1. BaCoFeAs₂ (I4̄m2, no. 119), (100)-oriented surface, 5.8 Å thick film: GGA-PBEsol (remark: doubtful) work function φ 3.65 eV
2. AgSi₄ (Fmmm, no. 69), (100)-oriented surface, 4.9 Å thick film: GGA-PBEsol work function φ 4.64 eV
3. HfZrSe₂Te₂ (P2/m, no. 10), isolated sheet, number of layers: 2: DFT-LDA work function φ 5.20 eV
4. tetragonal HfH₂, (100)-oriented surface, 8.7 Å thick film: PBE+SOC work function φ 3.13 eV
5. CoNi2 (P-3m1), (0001) surface, 6.0 Å film: DFT-LDA work function φ 4.97 eV
6. Ag₃Cd (P6₃/mmc, no. 194), (0001)-oriented surface, 9.5 Å thick film: GGA-PBE work function φ 4.36 eV
7. FeCoB2 (Pmn21), (100) surface, 7.5 Å film: GGA-PBEsol work function φ 5.15 eV
8. HfTiSe₂Te₂ (P2/m, no. 10), isolated sheet, number of layers: 2: PBE+D3(BJ) work function φ 4.97 eV
9. InGaBi₂ (P4̄m2, no. 115), (001)-oriented surface, 4.8 Å thick film: WC (remark: doubtful) work function φ 4.42 eV
10. TiNbN₂ (I4₁/amd, no. 141), (001)-oriented surface, 8.6 Å thick film: r2SCAN meta-GGA work function φ 2.79 eV
11. CoCu (P-6m2), (11-20) surface, 12.3 Å film: GGA-PBEsol work function φ 4.55 eV
12. TaNbP₂ (Pmm2, no. 25), (110)-oriented surface, 8.2 Å thick film: GGA-PBEsol work function φ 4.07 eV
13. FeSi, (101̄0)-oriented film, ca. 7 Å thick: vdW-DF-cx (remark: doubtful) work function φ 4.76 eV
14. PbS, (001) film, about 12 Å thick, with Hg for the outermost Pb: rVV10 work function φ 5.67 eV
15. HfTeS₂ (P2₁/m, no. 11), isolated sheet, 1L nanosheet: vdW-DF-cx work function φ 4.70 eV
16. HfTi₃ (P4/mmm, no. 123), (110)-oriented surface, 4.2 Å thick film: DFT-LDA work function φ 3.59 eV